C13H7Cl2FO2 [No. 4] was studied in r2SCAN+rVV10, where its calculated E_g equals 2.93 eV.